With rev-vdW-DF2, we obtain for conversion of the ring species cyclo[CH(CH₂CH₃)CH₂CH₂CH₂CH₂]* to cyclo[C(CH₂CH₃)CH₂CH₂CH₂CH₂]* with release of H* onto Co/Si-terminated CoSi₂(110) a length of the breaking C-H bond in the transition state of 1.74 Å, a rigid-slab imaginary frequency at the first-order saddle point, given as a positive number of 705 1/cm, a net adsorbate charge at the transition state from Bader analysis of -0.26 e and a ZPE(TS) − ZPE(reactant state) of -0.11 eV.
Calculations on the reaction TaCp(CO)4* → Ta(cyclo[CCHCHCHCH])(CO)4* + H* on N-terminated ε-TaN(10-11) with rev-vdW-DF2 (remark: a lower path, on which other bonds change too, may exist) yield a length of the breaking C-H bond in the transition state of 1.40 Å, a rigid-slab imaginary frequency at the first-order saddle point, given as a positive number of 1082 1/cm, a net adsorbate charge at the transition state from Bader analysis of -1.75 e and a ZPE(TS) − ZPE(reactant state) of -0.11 eV.
With rev-vdW-DF2, we obtain for the reaction Ir(C2H4)2(acac)* → Ir(CH3C(O)CC(CH3)O)(C2H4)2* + H* on Ir(111) precovered with 6.2 CH3 per nm² (1.61 nm² cell, acac: acetylacetonate) a length of the breaking C-H bond in the transition state of 1.57 Å, a rigid-slab imaginary frequency at the first-order saddle point, given as a positive number of 770 1/cm, a net adsorbate charge at the transition state from Bader analysis of -0.29 e and a ZPE(TS) − ZPE(reactant state) of -0.18 eV.
With rev-vdW-DF2, we obtain for the elementary step Ni(CH₂CHCH₂)₂* → Ni(CH₂CHCH₂)(CH₂CHCH)* + H* on NiSi(111) (Ni/Si termination, CH₂CHCH₂ precoverage 1.7 nm⁻²) (1.16 nm² cell) (remark: the layer rearranges into a higher form than its reference, and a lower one may exist) a length of the breaking C-H bond in the transition state of 1.88 Å, a rigid-slab imaginary frequency at the first-order saddle point, given as a positive number of 613 1/cm, a net adsorbate charge at the transition state from Bader analysis of -2.14 e and a ZPE(TS) − ZPE(reactant state) of -0.14 eV.
Calculations on the surface step Ni(CH₂CHCH₂)₂* → Ni(CH₂CHCH₂)(CH₂CCH₂)* + H* on the Ni termination of δ-Ni₂Si(100) (cell axes b < a < c) covered beforehand with 6.7 CH₃ per nm² (1.05 nm² cell) with rev-vdW-DF2 (remark: the layer rearranges into a higher form than its reference, and a lower one may exist) yield a length of the breaking C-H bond in the transition state of 1.75 Å, a rigid-slab imaginary frequency at the first-order saddle point, given as a positive number of 750 1/cm, a net adsorbate charge at the transition state from Bader analysis of -0.24 e and a ZPE(TS) − ZPE(reactant state) of -0.17 eV.
Calculations on the decomposition of adsorbed CH₃CH₂CH₂CH to adsorbed CH₃CH₂CH₂C and adsorbed H on the silicon-terminated (101̄1) face of hexagonal MoSi₂ with rev-vdW-DF2 yield a length of the breaking C-H bond in the transition state of 1.59 Å, a rigid-slab imaginary frequency at the first-order saddle point, given as a positive number of 994 1/cm, a net adsorbate charge at the transition state from Bader analysis of -1.45 e and a ZPE(TS) − ZPE(reactant state) of -0.16 eV.
Calculations on the reaction Mo(CH2CHCH2)Cp(CO)2* → Mo(CH2CHCH)Cp(CO)2* + H* on Mo(110) precovered with 4.6 O per nm² (1.75 nm² cell) with rev-vdW-DF2 yield a length of the breaking C-H bond in the transition state of 1.69 Å, a rigid-slab imaginary frequency at the first-order saddle point, given as a positive number of 876 1/cm, a net adsorbate charge at the transition state from Bader analysis of -2.88 e and a ZPE(TS) − ZPE(reactant state) of -0.15 eV.
Calculations on the reaction cyclo[CH2CH2CH2CHCH]* → cyclo[CH2CH2CHCHCH]* + H* on Mo/N-terminated β-Mo2N(001) with rev-vdW-DF2 yield a length of the breaking C-H bond in the transition state of 1.58 Å, a rigid-slab imaginary frequency at the first-order saddle point, given as a positive number of 905 1/cm, a net adsorbate charge at the transition state from Bader analysis of -0.87 e and a ZPE(TS) − ZPE(reactant state) of -0.16 eV.
Calculations on the reaction HfCpCl3* → Hf(cyclo[CCHCHCHCH])Cl3* + H* on Si-terminated HfSi(210) (axes b < c < a) with rev-vdW-DF2 (remark: the barrier may be too low, as DFT didn't follow the whole path) yield a length of the breaking C-H bond in the transition state of 1.59 Å, a rigid-slab imaginary frequency at the first-order saddle point, given as a positive number of 790 1/cm, a net adsorbate charge at the transition state from Bader analysis of -1.10 e and a ZPE(TS) − ZPE(reactant state) of -0.19 eV.
Calculations on the reaction CoCp(CO)2* → Co(cyclo[CCHCHCHCH])(CO)2* + H* on Co/Si-terminated CoSi(100) precovered with 15.4 H per nm² (1.56 nm² cell) with rev-vdW-DF2 (remark: the barrier may be too high, as the path starts above the reactants' lowest state) yield a length of the breaking C-H bond in the transition state of 1.45 Å, a rigid-slab imaginary frequency at the first-order saddle point, given as a positive number of 457 1/cm, a net adsorbate charge at the transition state from Bader analysis of -0.41 e and a ZPE(TS) − ZPE(reactant state) of -0.16 eV.
With rev-vdW-DF2, we obtain for Pt(CH₃)₂(CO)₂* → Pt(CH₂)(CH₃)(CO)₂* + H* on Si-terminated PtSi(011) (b < a < c) with 5.7 Cl nm⁻² preadsorbed (1.58 nm² cell) (remark: the surface itself rearranges) a length of the breaking C-H bond in the transition state of 1.31 Å, a rigid-slab imaginary frequency at the first-order saddle point, given as a positive number of 606 1/cm, a net adsorbate charge at the transition state from Bader analysis of -0.19 e and a ZPE(TS) − ZPE(reactant state) of -0.16 eV.
Calculations on the surface dissociation step CH₃C(CH₂)OH* + * → CH₃C(CH)OH* + H* on Al/Ru-terminated RuAl(110) with rev-vdW-DF2 yield a length of the breaking C-H bond in the transition state of 1.53 Å, a rigid-slab imaginary frequency at the first-order saddle point, given as a positive number of 778 1/cm, a net adsorbate charge at the transition state from Bader analysis of -0.79 e and a ZPE(TS) − ZPE(reactant state) of -0.12 eV.